When an Al atom (in C3H9AlN; bonded to N, and to O and 2 Ru of the surface) of reacted AlH3(NMe3) (split into C3H11AlN (on O and Ru) and H (on Ru)) on Ru(0001)-p(2×2)-O (θ = 1/4, hcp sites) (coverage 0.99 per nm²) is calculated with r2SCAN+rVV10 (remark: other products may be lower), the bond length Al-N is 1.98 Å, the bond length Al-O (to the surface) is 1.72 Å, the shortest bond length Al-Ru (to the surface) is 2.50 Å, the longest bond length Al-Ru (to the surface) is 2.53 Å and the height above the adsorbate-free surface's top heavy atom is 0.8 Å.
We ran r2SCAN+rVV10 on a surface Al atom (bonded to 3 N, and to Cl of the adsorbate; 1.9 Å below the adsorbate-free surface's top heavy atom) beside reacted Si2Cl6 (split into Cl5H2NSi2 (with NH2 from the slab, with no bond to the surface) and Cl (on Al)) on AlN(0001) with 0.75 ML NH$_2$ and 0.25 ML NH$_3$ together capping every top Al atom (coverage 1.00 per nm²) (remark: the slab has an unscreened polarization field; other products may be lower) and found that its bond length Al-N is 1.87 Å and its bond length Al-Cl (to the adsorbate) is 2.23 Å.
When Al on Si's site next to Si on N's site in beta-Si3N4 in P63/m (charge +4, Cs symmetry) is calculated with PBEsol at r2SCAN's lattice, the bond length Al-N (the shortest at the defect) is 1.841 Å.